With DFT-PBE, we obtain for NaLaZr2O6 (Pmma) (ε_biax = +1.2% in the (010) plane) an E(ε) − E(0) of 3.549 meV atom⁻¹ and an average in-plane stress (σ_xx + σ_yy)/2 (tensile > 0) of 3.491 GPa.
With DFT-PBEsol, we obtain for hexagonal-diamond germanium (P63/mmc) (ε_biax = -2.4% in the (0001) plane) an E(ε) − E(0) of 15.01 meV atom⁻¹ and an average in-plane stress (σ_xx + σ_yy)/2 (tensile > 0) of -4.457 GPa.
Calculations on ScGa2AlO6 (R3) (under +4.5% shear between [0001] and [11-20]) with DFT-PBE yield an E(ε) − E(0) of 5.277 meV atom⁻¹ and a σ_shear of 3.615 GPa.
Calculations on β-cristobalite SiO2 (I-42d) (+0.5% biaxial strain in the (001) plane) with DFT-PBE yield an E(ε) − E(0) of -0.025 meV atom⁻¹ and an average in-plane stress (σ_xx + σ_yy)/2 (tensile > 0) of 0.225 GPa.
With rigid-ion Morse (force field), we obtain for ordered Mg0.5Zn0.5SnO3 (R3) (ε_biax = -1.5% in the (0001) plane) an E(ε) − E(0) of 5.637 meV atom⁻¹ and an average in-plane stress (σ_xx + σ_yy)/2 (tensile > 0) of -5.404 GPa.
Calculations on LaBiAl2O6 (R32) (ε_biax = -4.5% in the (0001) plane) with PBE+D4 yield an E(ε) − E(0) of 65.99 meV atom⁻¹ and an average in-plane stress (σ_xx + σ_yy)/2 (tensile > 0) of -22.87 GPa.
With rigid-ion Morse (force field), we obtain for ordered BaZr0.5Ti0.5O3 (Fm-3m) (-3.6% [001] uniaxial strain, lateral dimensions fixed) an E(ε) − E(0) of 16.99 meV atom⁻¹ and a uniaxial stress (+ tensile, − compressive) of -11.88 GPa.
With PBE+D3(BJ), we obtain for ordered Mo0.25W0.75S2 (R3m) (ε_biax = -1.5% in the (0001) plane) an E(ε) − E(0) of 7.702 meV atom⁻¹ and an average in-plane stress (σ_xx + σ_yy)/2 (tensile > 0) of -4.705 GPa.
Calculations on SnGe (C2/m) (+4.5% biaxial strain in the (010) plane, other dimensions held) with GFN1-xTB (tight binding) yield an E(ε) − E(0) of 73.69 meV atom⁻¹ and an average in-plane stress (σ_xx + σ_yy)/2 (tensile > 0) of 11.56 GPa.
Calculations on ordered Sn0.2Si0.8C (R3m) (ε_biax = -1% in the (10-10) plane) with PET-OMat-S (machine-learned potential) yield an E(ε) − E(0) of 3.433 meV atom⁻¹ and an average in-plane stress (σ_xx + σ_yy)/2 (tensile > 0) of -4.750 GPa.
With PET-OMAD-S (machine-learned potential), we obtain for PbZnSnSe4 (I-4) (uniaxial strain ∥ [001]: +1%) an E(ε) − E(0) of 0.196 meV atom⁻¹ and a uniaxial stress (+ tensile, − compressive) of 0.220 GPa.
Calculations on SnGe3 (P-6m2) (-2% biaxial strain in the (0001) plane) with GFN1-xTB (tight binding) yield an E(ε) − E(0) of 7.076 meV atom⁻¹ and an average in-plane stress (σ_xx + σ_yy)/2 (tensile > 0) of -2.118 GPa.
With Buckingham (force field), we obtain for rutile TiO2 (P42/mnm) (+1% uniaxial strain along [001]) an E(ε) − E(0) of 1.143 meV atom⁻¹ and a uniaxial stress (+ tensile, − compressive) of 3.599 GPa.
Calculations on Co7NiSi8 (R3) (ε_biax = +1.5% in the (0001) plane) with GFN1-xTB (tight binding) yield an E(ε) − E(0) of 4.245 meV atom⁻¹ and an average in-plane stress (σ_xx + σ_yy)/2 (tensile > 0) of 3.538 GPa.
With DFT-PBE, we obtain for Al3P2As (P3m1) (+0.75% uniaxial strain along [1-100]) an E(ε) − E(0) of 0.446 meV atom⁻¹ and a uniaxial stress (+ tensile, − compressive) of 0.881 GPa.
Calculations on Pd2Cu3 (P4/mmm) (under +3.38% shear between [110] and [001]) with PET-MAD-S 1.6 (machine-learned potential) yield an E(ε) − E(0) of 4.406 meV atom⁻¹ and a σ_shear of 3.288 GPa.
Calculations on Pt4Au3 (R3m) (uniaxial strain ∥ [0001]: +3%) with DFT (LDA) (remark: doubtful) yield an E(ε) − E(0) of 7.293 meV atom⁻¹.
Calculations on ordered Al0.75Ga0.25N (Pm-3m) (ε_biax = +0.75% in the (001) plane) with DFT-PBE yield an E(ε) − E(0) of 1.228 meV atom⁻¹ and an average in-plane stress (σ_xx + σ_yy)/2 (tensile > 0) of 3.001 GPa.
Calculations on ordered In0.5Ga1.5O3 (Cm) (ε_biax = +1.5% in the (001) plane) with PET-OMAD-S+D3(BJ) (machine-learned potential) yield an E(ε) − E(0) of 4.397 meV atom⁻¹ and an average in-plane stress (σ_xx + σ_yy)/2 (tensile > 0) of 4.083 GPa.
Calculations on Ta2Si (I4/mcm) (-1% biaxial strain in the (100) plane) with DFT-PBEsol (remark: doubtful: it includes the strain energy of another functional's geometry) yield an E(ε) − E(0) of 8.999 meV atom⁻¹.
Calculations on ordered Cd0.8Zn0.2O (R-3m) (+1.6% biaxial strain parallel to (0001), zero out-of-plane strain) with PET-OMAD-S (machine-learned potential) yield an E(ε) − E(0) of 6.016 meV atom⁻¹ and an average in-plane stress (σ_xx + σ_yy)/2 (tensile > 0) of 4.737 GPa.
With MACE-MPA-0 (machine-learned potential), we obtain for Hf5C2N3 (R-3m) (ε_biax = +1.2% in the (0001) plane) an E(ε) − E(0) of 5.861 meV atom⁻¹ and an average in-plane stress (σ_xx + σ_yy)/2 (tensile > 0) of 6.447 GPa.
Calculations on In5NAs4 (R3m) (+4.5% shear strain between [0001] and [1-100]) with GFN1-xTB (tight binding) (remark: doubtful: the cells may differ in a second way, such as a distortion that only some of them made, so their differences needn't come from the stated change) yield an E(ε) − E(0) of -0.076 meV atom⁻¹ and a σ_shear of 0.390 GPa.
Calculations on ZnAl2O4 spinel (Fd-3m) (-2.4% biaxial strain in the (001) plane) with SevenNet-0 (machine-learned potential) yield an E(ε) − E(0) of 8.874 meV atom⁻¹ and an average in-plane stress (σ_xx + σ_yy)/2 (tensile > 0) of -6.202 GPa.
Calculations on B4 magnesium monoxide (uniaxial strain ∥ [11-20]: +0.8%) with rigid-ion Morse (force field) yield an E(ε) − E(0) of 0.156 meV atom⁻¹ and a uniaxial stress (+ tensile, − compressive) of 0.507 GPa.
Calculations on alpha-lithium aluminium oxide (ε_biax = -1% in the (0001) plane) with PBE+D3(BJ) yield an E(ε) − E(0) of 2.572 meV atom⁻¹ and an average in-plane stress (σ_xx + σ_yy)/2 (tensile > 0) of -5.193 GPa.
With DFT-PBEsol, we obtain for AlB3As4 (P-43m) (ε_biax = -4.5% in the (001) plane) an E(ε) − E(0) of 50.03 meV atom⁻¹ and an average in-plane stress (σ_xx + σ_yy)/2 (tensile > 0) of -11.70 GPa.
Calculations on VWN2 (Pmn21) (ε_biax = +3% in the (001) plane) with PET-OMat-S (machine-learned potential) yield an E(ε) − E(0) of 13.06 meV atom⁻¹ and an average in-plane stress (σ_xx + σ_yy)/2 (tensile > 0) of 6.780 GPa.
With PBE+D3(BJ), we obtain for ordered In0.5Ga0.25Al0.25N (I-4) (under +3% shear between [100] and [001]) an E(ε) − E(0) of 4.287 meV atom⁻¹ and a σ_shear of 3.446 GPa.
Calculations on InGa2N3 (P3m1) (+1% biaxial strain in the (0001) plane) with DFT-PBEsol yield an E(ε) − E(0) of 2.187 meV atom⁻¹ and an average in-plane stress (σ_xx + σ_yy)/2 (tensile > 0) of 3.241 GPa.
Calculations on Cs6NiCdO2 (P-6m2) (ε_biax = -1% in the (10-10) plane) with DFT-PBE (remark: doubtful) yield an E(ε) − E(0) of 0.494 meV atom⁻¹.
Calculations on ordered Hf0.25Zr0.25Ti0.5O2 (Pm) (+2% [001] uniaxial strain, lateral dimensions fixed) with PET-OMAD-S (machine-learned potential) yield an E(ε) − E(0) of 3.110 meV atom⁻¹ and a uniaxial stress (+ tensile, − compressive) of 2.664 GPa.